Calculated properties

| formula | system | method | remark | result |
|---|---|---|---|---|
| La2Si2O7 glass | one N2 molecule, at one cell's bottleneck, in a ring of 4 La, 1 Si and 5 O atoms, centred 0.95 Å from the nearest atom of the undisturbed glass, closest contact N to O 2.40 Å, at the transition state | r²SCAN+rVV10 | a learned potential made the glass; bonds of the glass change; a lower path may be missing | harmonic wavenumber of the guest with the glass held still (highest mode) 2370 cm-1; harmonic wavenumber of the guest with the glass held still (2nd highest mode) 350 cm-1; harmonic wavenumber of the guest with the glass held still (3rd highest mode) 290 cm-1; harmonic wavenumber of the guest with the glass held still (4th highest mode) 270 cm-1; harmonic wavenumber of the guest with the glass held still (5th highest mode) 250 cm-1 |
| a-Si:H (10% H, H12Si108 cell) | one Kr atom, at one cell's bottleneck, in a ring of 11 Si atoms, centred 1.74 Å from the nearest atom of the undisturbed glass, closest contact Kr to H 2.46 Å, at the transition state | r²SCAN+rVV10 | a learned potential made the glass; bonds of the glass change | harmonic wavenumber of the guest with the glass held still (highest mode) 180 cm-1; harmonic wavenumber of the guest with the glass held still (2nd highest mode) 140 cm-1 |
| amorphous GeS2 | one CO2 molecule, at one cell's bottleneck, centred 2.52 Å from the nearest atom of the undisturbed glass, closest contact O to S 2.88 Å, at the transition state | r²SCAN+rVV10 | a learned potential made the glass; the barrier is only a lower bound for its path | harmonic wavenumber of the guest with the glass held still (highest mode) 2400 cm-1; harmonic wavenumber of the guest with the glass held still (2nd highest mode) 1350 cm-1; harmonic wavenumber of the guest with the glass held still (3rd highest mode) 620 cm-1; harmonic wavenumber of the guest with the glass held still (4th highest mode) 580 cm-1; harmonic wavenumber of the guest with the glass held still (5th highest mode) 210 cm-1; harmonic wavenumber of the guest with the glass held still (6th highest mode) 150 cm-1 |
| TiSi2O6 glass | one Ar atom, at rest in the deepest energy well of a single cell, centered 3.07 Å from the closest atom of the undisturbed matrix, with a closest contact of 3.14 Å between Ar and O | r²SCAN+rVV10 | a learned potential made the glass | harmonic wavenumber of the guest with the glass held still (highest mode) 90 cm-1; harmonic wavenumber of the guest with the glass held still (2nd highest mode) 60 cm-1; harmonic wavenumber of the guest with the glass held still (3rd highest mode) 50 cm-1 |
| GeSe2 glass | one H2 molecule, at rest in the deepest energy well of a single cell, centered 3.15 Å from the closest atom of the undisturbed matrix, with a closest contact of 3.05 Å between H and Se | r²SCAN+rVV10 | a learned potential made the glass | harmonic wavenumber of the guest with the glass held still (highest mode) 4320 cm-1; harmonic wavenumber of the guest with the glass held still (2nd highest mode) 280 cm-1; harmonic wavenumber of the guest with the glass held still (3rd highest mode) 250 cm-1; harmonic wavenumber of the guest with the glass held still (4th highest mode) 190 cm-1; harmonic wavenumber of the guest with the glass held still (5th highest mode) 120 cm-1 |
| In2O3 glass | one H2O molecule, at rest in the deepest energy well of a single cell, centered 2.3 Å from the closest atom of the undisturbed matrix, with a closest contact of 1.50 Å between H and O | r²SCAN+rVV10 | a learned potential made the glass; for the intact gas, which may also react with the glass; the energy may include a settling of the glass | harmonic wavenumber of the guest with the glass held still (7th highest mode) 480 cm-1; harmonic wavenumber of the guest with the glass held still (8th highest mode) 290 cm-1; harmonic wavenumber of the guest with the glass held still (9th highest mode) 220 cm-1 |